{"formula": "free pair of neutral gallium and tin atoms", "case": "lowest potential curve found, separated-atom asymptote set to zero", "xc": "scalar-relativistic r2SCAN", "remark": "not checked against measurements", "interatomic potential at 1.3 Å [eV]": 42.76, "interatomic potential at 1.4 Å [eV]": 27.41, "interatomic potential at 1.5 Å [eV]": 17.49, "interatomic potential at 1.6 Å [eV]": 10.95, "interatomic potential at 1.8 Å [eV]": 3.665, "interatomic potential at 2 Å [eV]": 0.441}
{"formula": "free pair of neutral rubidium and niobium atoms", "case": "lowest potential curve found, separated-atom asymptote set to zero", "xc": "scalar-relativistic PBE0", "remark": "not checked against measurements", "interatomic potential at 0.7 Å [eV]": 747.5, "interatomic potential at 0.8 Å [eV]": 472.9, "interatomic potential at 0.9 Å [eV]": 306.7, "interatomic potential at 1 Å [eV]": 200.8, "interatomic potential at 1.1 Å [eV]": 133.4, "interatomic potential at 1.2 Å [eV]": 89.12}
{"formula": "free pair of neutral calcium and rubidium atoms", "case": "lowest potential curve found, separated-atom asymptote set to zero", "xc": "scalar-relativistic Hartree-Fock", "remark": "not checked against measurements", "interatomic potential at 0.25 Å [eV]": 8052.2, "interatomic potential at 0.3 Å [eV]": 5277.8, "interatomic potential at 0.35 Å [eV]": 3674.8, "interatomic potential at 0.4 Å [eV]": 2606.5, "interatomic potential at 0.45 Å [eV]": 1841.6, "interatomic potential at 0.5 Å [eV]": 1341.8}
{"formula": "an isolated pair of neutral Ar and Fe atoms", "case": "lowest electronic state found, relative to the separate atoms", "xc": "scalar-relativistic PBE0", "remark": "not checked against measurements", "interatomic potential at 0.2 Å [eV]": 8916.8, "interatomic potential at 0.25 Å [eV]": 5580.0, "interatomic potential at 0.3 Å [eV]": 3646.0, "interatomic potential at 0.35 Å [eV]": 2451.2, "interatomic potential at 0.4 Å [eV]": 1700.5, "interatomic potential at 0.45 Å [eV]": 1222.1}
{"formula": "free pair of neutral manganese and iodine atoms", "case": "lowest potential curve found, separated-atom asymptote set to zero", "xc": "scalar-relativistic ωB97M-V", "remark": "not checked against measurements", "interatomic potential at 0.7 Å [eV]": 650.9, "interatomic potential at 0.8 Å [eV]": 405.9, "interatomic potential at 0.9 Å [eV]": 262.1, "interatomic potential at 1 Å [eV]": 170.6, "interatomic potential at 1.1 Å [eV]": 110.5, "interatomic potential at 1.2 Å [eV]": 73.26}
{"formula": "free pair of neutral titanium and hafnium atoms", "case": "lowest potential curve found, separated-atom asymptote set to zero", "xc": "scalar-relativistic MP2", "remark": "not checked against measurements; lacks spin-orbit coupling, which matters here", "interatomic potential at 1.1 Å [eV]": 76.55, "interatomic potential at 1.2 Å [eV]": 46.66, "interatomic potential at 2 Å [eV]": -0.972}
{"formula": "an isolated pair of neutral Mn and Ni atoms", "case": "lowest electronic state found, relative to the separate atoms", "xc": "scalar-relativistic r2SCAN", "remark": "not checked against measurements", "interatomic potential at 0.6 Å [eV]": 582.0, "interatomic potential at 0.7 Å [eV]": 320.0, "interatomic potential at 0.8 Å [eV]": 185.6, "interatomic potential at 0.9 Å [eV]": 109.8, "interatomic potential at 1 Å [eV]": 64.96, "interatomic potential at 1.1 Å [eV]": 38.66}
{"formula": "free pair of neutral fluorine and zinc atoms", "case": "lowest potential curve found, separated-atom asymptote set to zero", "xc": "scalar-relativistic Hartree-Fock", "remark": "not checked against measurements", "interatomic potential at 1 Å [eV]": 37.70, "interatomic potential at 1.1 Å [eV]": 21.02, "interatomic potential at 1.2 Å [eV]": 10.84, "interatomic potential at 1.3 Å [eV]": 4.792, "interatomic potential at 1.4 Å [eV]": 1.305, "interatomic potential at 1.5 Å [eV]": -0.617}